Computed values

With r²SCAN-L, we obtain for cubic CdPd₃ [#221] (on the lattice of Pd3In) an average DOS within approximately ±0.2 eV of the Fermi level of 1.005 states/eV per atom.